Co₃Al [P4/mmm]; HSE06 hybrid DFT (remark: doubtful: it includes the strain energy of another functional's geometry); formation energy -0.4 eV per atom
PbCdSn₂TeSe₃ [Fmmm]; r2SCAN meta-GGA; ΔE vs. Pmmm order 3.787 meV per atom
Mn8Al [I4/mmm]; PET-OMat-S (machine-learned potential); volume 11 Å3/atom
Rh₃Au [Cmmm]; LAK (remark: doubtful: it includes the strain energy of another functional's geometry); formation energy 0.2 eV per atom